Simulation summary

crystal & symmetry & system & functional & remark & result \\
\hline
Au2Mg & Cmcm, orthorhombic & (131) slab & RPBE & on (131), next to Au and Mg & DFT-RPBE energy of side-by-side H2 dissociation products 0.47 eV \\
Cd3Se2S & Cc, monoclinic & - & derived from AMSET without the carriers' screening of phonons (r²SCAN's bands fitted to HSE06's, with spin-orbit coupling), and from the phonons' Boltzmann equation (r²SCAN) & - & figure of merit zT at 600 K and optimal electron doping, with κl scaled from its 300 K value 0.081 \\
Zr2Sc6N & C2/c, monoclinic & - & r2SCAN & - & average volume per atom 21.7 A^3/atom \\
Ti7Fe9O24 & P1, triclinic & - & r²SCAN+U+rVV10 & - & ΔHf -2.48 eV per atom \\
Sn2CuSb3 & Cc, monoclinic & - & r²SCAN+rVV10 & - & modulus of rigidity (G) 24 GPa; Young's modulus 62 GPa \\
Zn2Mo3N & P4132, cubic & (310) slab & r2SCAN & - & work function Φ 4.46 eV \\
WMo2NiB3 & Cmcm & - & r2SCAN & - & modulus of rigidity (G) 205 GPa; Young's modulus 510 GPa \\
Ho2Pt8B & Pm & - & r2SCAN & - & electrical resistivity at 300 K 56.6 μΩ·cm \\
CuHgInTe3 & Cm & (010) surface & r²SCAN+rVV10 & - & surface energy γ 0.39 J/m^2 \\
SrTeO3 & R-3, rhombohedral & - & r2SCAN & - & net magnetic moment μ 0.00 μB per atom \\
MgSc2Si2 & P4/mbm, tetragonal & (100) slab & r2SCAN & - & surface energy γ 1.51 J/m^2 \\
Nd6PrSe8 & Fm-3m, cubic & - & r2SCAN & - & ħω_p (r²SCAN) 4.06 eV; 300 K resistivity of 8-nm-wide square nanowires calculated with the r²SCAN functional 55.6 μΩ·cm; electron-phonon resistivity at 77 K in the Ziman approximation 8.89 μΩ·cm; τ_Drude (300 K, r2SCAN) 6.9 fs; phonon-limited temperature coefficient of resistivity α (r2SCAN, 300 K) 0.345 % per K; ρ_max/ρ_min over crystal directions in r2SCAN 1.00 \\
orthorhombic CrAg2O4 & - & (100) slab, spin polarization neglected & r²SCAN+rVV10 & - & surface energy γ 0.65 J/m^2 \\
hexagonal PdTe & - & - & G0W0 from r²SCAN & - & hot-electron lifetime at 2 eV (G0W0) 3.3 fs; inelastic mean free path of electrons at 2 eV from one-shot GW 1.6 nm; inelastic mean free path of electrons at 5 eV from one-shot GW 2.4 nm; τh at 2 eV (G₀W₀) 6.9 fs; inelastic scattering length of holes at 2 eV in the G0W0 approximation 2.76 nm \\
Ga16Pd3Y4 & P4/mmm, tetragonal & - & PBEsol & - & modulus of rigidity (G) 46 GPa; Young's modulus 118 GPa \\
beta-NaFeO2-type ZnGeN2 & - & - & Boltzmann equation in the hybrid HSE06 & - & relative weight of the Wigner coherence term in κ_lat at 300 K (BTE with the HSE06 hybrid functional) 0.34 %; HSE06 Boltzmann-transport lattice thermal conductivity anisotropy (highest/lowest direction) at 300 K 1.08; lowest directional lattice thermal conductivity at 300 K from the Boltzmann transport equation with HSE06 61.19 W/m·K; mean relative phonon linewidth at 300 K (BTE, HSE06) 0.71 %; Tr(κph)/3 at 300 K at the HSE06 level 63.7 W/m·K \\
KAsTe2 & C2, monoclinic & - & r²SCAN+rVV10 & - & net magnetic moment μ 0.00 μB per atom \\
SrZnSi & P63/mmc & - & Meep, on r²SCAN & - & WGP ER (λ = 365 nm) 29.2 dB; wire-grid transmission for the passed polarisation at 365 nm 65 % \\
Sn6Mn6Dy & P6/mmm, hexagonal & - & r²SCAN+DMFT at 600 K with a fixed double counting & 4f levels left out & visible light transmittance of a 10 nm metal film (DMFT) 20 %; paramagnetic gap from the DMFT optics calculation 0.0 eV; DMFT optical conductivity integrated up to 0.5 eV, normalized to the band-structure value 64 %; DMFT absorption coefficient at 5000 nm 19.9 per μm; DMFT-calculated reflectivity R at λ = 5000 nm 78 %; flat-surface solar absorptivity calculated by DMFT 43.7 % \\
double perovskite TiNiLa2O6 & - & - & r²SCAN+U & - & absolute ratio of negative- to positive-Grüneisen mode contributions to thermal expansion at 300 K, calculated with r²SCAN+U 0.00 %; average linear thermal expansivity at T = 300 K from a full QHA calculation with r2SCAN+U 8.0 ppm/K \\
δ-V2LiO5 & - & - & HSE06+D3 & - & calculated VBM–CBM gap 1.95 eV \\
Sc3C2 & R-3m, rhombohedral & - & r²SCAN+rVV10, with independent particles & - & imaginary part of the film's refractive index at 365 nm 1.81; optical constant n of the film at a wavelength of 365 nm 2.16 \\
Mg2Ge3O8 & P63mc, hexagonal & - & r²SCAN+U & - & theoretical density 4.91 g/cm^3; signed distance to the hull of all other phases (positive above) 55 meV per atom \\
SiSe & Pmna, orthorhombic & - & r²SCAN+rVV10 & - & average volume per atom 26.5 A^3/atom \\
BiAsO4 & P21/c & - & HSE06, on the structure from r²SCAN & - & ε∞ (HSE06) 4.33 \\
alpha′-InAg3 & Pm-3m, cubic & - & r2SCAN & - & λ⟨ω²⟩ (r2SCAN) 39 meV²; logarithmic average phonon frequency ω_log in r2SCAN 8.5 meV \\
L21 AlVCo2 & - & (111) slab & r2SCAN & - & surface energy γ 3.08 J/m^2 \\
ordered Hf0.5Zr1.5C & P-3m1, trigonal & - & r2SCAN & - & modulus of rigidity (G) 54 GPa; Young's modulus 142 GPa \\
Ti2Sn3O10 & Cmm2 & - & HSE06 with independent particles, at long wavelengths & - & long-wavelength birefringence in the independent-particle approximation with HSE06 bands 0.128; zero-frequency refractive index n(0) from HSE06 bands in the IPA 2.07 \\
BiSc2Se & R-3m, rhombohedral & - & r2SCAN & - & theoretical density 6.66 g/cm^3; signed distance to the hull of all other phases (positive above) 53 meV per atom; cohesion energy 4.51 eV per atom; total DOS at the Fermi energy 0.52 per eV per atom \\
ZnBaSbF & P4/nmm, tetragonal & - & PBEsol, Reuss's bound at 300 K & - & PBEsol-calculated K_Reuss at 300 K 42.3 GPa \\
gamma-MoCuO4 & P-1, triclinic & - & r²SCAN+U & without LO-TO splitting & highest optical phonon frequency at Γ 981 cm-1 \\